## monoclinic Zn₂Zr₇N₁₀ in C2/m, no. 12, He interstitial (Heᵢ)
r²SCAN results
binding energy of one added He atom: -0.39 eV
volume that one added He atom takes up: -1.9 Å³

## Sc6Ni13Pt3Si7 in R3m, interstitial He
r²SCAN results
binding energy of one added He atom: -1.33 eV
volume that one added He atom takes up: 4.1 Å³
change of the cell's net moment with one He atom added: 0.00 μB

## rutile HfO₂, He interstitial (Heᵢ)
r²SCAN results
binding energy of one added He atom: -1.52 eV
volume that one added He atom takes up: 1.6 Å³

## Lu2(CN2)3 in R-3c, interstitial He
r²SCAN results
binding energy of one added He atom: -0.09 eV
volume that one added He atom takes up: 1.8 Å³
change of the cell's net moment with one He atom added: 0.00 μB

## hexagonal Pt₂ZrIn in P6₃/mmc, no. 194, He interstitial (Heᵢ)
r²SCAN results
binding energy of one added He atom: -1.72 eV
volume that one added He atom takes up: 3.2 Å³
change of the cell's net moment with one He atom added: 0.00 μB

## ZrO2 in R-3, interstitial He
r²SCAN results
binding energy of one added He atom: -0.42 eV
volume that one added He atom takes up: 4.0 Å³
change of the cell's net moment with one He atom added: 0.00 μB

## monoclinic NiP2 in C2/c, interstitial He
r²SCAN results
binding energy of one added He atom: -1.66 eV
volume that one added He atom takes up: 9.0 Å³
change of the cell's net moment with one He atom added: 0.00 μB

## cubic EuF₂, He interstitial (Heᵢ)
r²SCAN results
binding energy of one added He atom: -0.25 eV
volume that one added He atom takes up: 2.1 Å³
change of the cell's net moment with one He atom added: 0.00 μB

## trigonal Sc₃₉N₃₄ in P3̄m1, no. 164, He interstitial (Heᵢ)
r²SCAN results
binding energy of one added He atom: -1.96 eV
volume that one added He atom takes up: 4.4 Å³
change of the cell's net moment with one He atom added: 0.00 μB

## Hf2ZrN in Cmmm, interstitial He
r²SCAN results
remark: in a cell of 12 atoms
binding energy of one added He atom: -2.76 eV
volume that one added He atom takes up: 5.2 Å³

## Na2Ti4O9 in C2/m, interstitial He
GGA-PBEsol results
binding energy of one added He atom: -0.61 eV
volume that one added He atom takes up: 4.5 Å³
change of the cell's net moment with one He atom added: 0.00 μB

## orthorhombic Ca₃CrN₃ in Cmcm, no. 63, He interstitial (Heᵢ)
r²SCAN results
remark: in a cell of 14 atoms
binding energy of one added He atom: -1.08 eV
volume that one added He atom takes up: 4.8 Å³

## rhombohedral Hf₄Ir₂Pd₂Sn₂SbAs in R3m, no. 160, He interstitial (Heᵢ)
r²SCAN results
binding energy of one added He atom: -0.94 eV
volume that one added He atom takes up: 2.3 Å³

## tetragonal scheelite BiVO₄, He interstitial (Heᵢ)
r²SCAN results
binding energy of one added He atom: -1.08 eV
volume that one added He atom takes up: 4.9 Å³
change of the cell's net moment with one He atom added: 0.00 μB

## monoclinic Ca₄Hf₃Ta₂N₁₀ in C2/m, no. 12, He interstitial (Heᵢ)
r²SCAN results
binding energy of one added He atom: -0.43 eV
volume that one added He atom takes up: 1.5 Å³
change of the cell's net moment with one He atom added: 0.00 μB

## rhombohedral ScSnO₂ in R3̄m, no. 166, He interstitial (Heᵢ)
r²SCAN results
binding energy of one added He atom: -1.61 eV
volume that one added He atom takes up: 6.9 Å³
change of the cell's net moment with one He atom added: 0.00 μB

## cubic Y₄Pt₂N in Fd3̄m, no. 227, He interstitial (Heᵢ)
r²SCAN results
remark: in a cell of 28 atoms
binding energy of one added He atom: -1.94 eV
volume that one added He atom takes up: 6.6 Å³

## orthorhombic Y₂AlN in Cmcm, no. 63, He interstitial (Heᵢ)
r²SCAN results
remark: in a cell of 16 atoms
binding energy of one added He atom: -1.58 eV
volume that one added He atom takes up: 3.5 Å³

## tetragonal Bi₃GaMo₂O₁₂ in P4̄, no. 81, He interstitial (Heᵢ)
r²SCAN results
binding energy of one added He atom: -0.37 eV
volume that one added He atom takes up: 6.8 Å³
change of the cell's net moment with one He atom added: 0.00 μB

## hexagonal ScNi₆Si₄ in P6̄m2, no. 187, He interstitial (Heᵢ)
r²SCAN results
binding energy of one added He atom: -3.22 eV
volume that one added He atom takes up: 6.8 Å³
change of the cell's net moment with one He atom added: 0.00 μB

## monoclinic MgNb₈C₆As₄ in P2/m, no. 10, He interstitial (Heᵢ)
r²SCAN results
binding energy of one added He atom: -0.52 eV
volume that one added He atom takes up: 4.5 Å³
change of the cell's net moment with one He atom added: 0.00 μB

## monoclinic Lu₂Hf₃N₆ in C2/m, no. 12, He interstitial (Heᵢ)
r²SCAN results
binding energy of one added He atom: -0.56 eV
volume that one added He atom takes up: 1.5 Å³
change of the cell's net moment with one He atom added: 0.00 μB

## TiV2O7 in C2/c, interstitial He
r²SCAN results
binding energy of one added He atom: 0.00 eV
volume that one added He atom takes up: 0.4 Å³
change of the cell's net moment with one He atom added: 0.00 μB

## hexagonal Ni₂Nb₉S₆ in P6̄2m, no. 189, He interstitial (Heᵢ)
r²SCAN+rVV10 results
binding energy of one added He atom: 0.03 eV
volume that one added He atom takes up: 0.5 Å³
change of the cell's net moment with one He atom added: 0.00 μB

## triclinic Ta₅W₄C₁₀ in P1̄, no. 2, He interstitial (Heᵢ)
r²SCAN results
remark: in a cell of 19 atoms
binding energy of one added He atom: -1.08 eV
volume that one added He atom takes up: 2.2 Å³

## NaHf2N3 in P63/mmc, interstitial He
r²SCAN results
binding energy of one added He atom: -0.86 eV
volume that one added He atom takes up: 3.3 Å³
change of the cell's net moment with one He atom added: 0.00 μB

## Mn5Si3-type Zr₅Si₃ in P6₃/mcm, no. 193, He interstitial (Heᵢ)
r²SCAN results
binding energy of one added He atom: -2.05 eV
volume that one added He atom takes up: 4.8 Å³
change of the cell's net moment with one He atom added: 0.00 μB

## NaTaN2 in R-3m, interstitial He
r²SCAN results
binding energy of one added He atom: -1.34 eV
volume that one added He atom takes up: 7.0 Å³
change of the cell's net moment with one He atom added: 0.00 μB

## tetragonal Ta₃Si₂ in I4̄2m, no. 121, He interstitial (Heᵢ)
r²SCAN results
remark: in a cell of 15 atoms
binding energy of one added He atom: -1.41 eV
volume that one added He atom takes up: 2.5 Å³

## orthorhombic AgNpO₄ in Cmmm, no. 65, He interstitial (Heᵢ)
r²SCAN results
binding energy of one added He atom: -0.67 eV
volume that one added He atom takes up: 6.9 Å³
change of the cell's net moment with one He atom added: 0.00 μB

## hexagonal Ti₂TaZnC₂ in P6₃/mmc, no. 194, He interstitial (Heᵢ)
r²SCAN results
binding energy of one added He atom: -1.15 eV
volume that one added He atom takes up: 5.7 Å³
change of the cell's net moment with one He atom added: 0.00 μB

## triclinic Al₈CO₄N₄ in P1, no. 1, He interstitial (Heᵢ)
r²SCAN results
binding energy of one added He atom: -0.45 eV
volume that one added He atom takes up: 2.6 Å³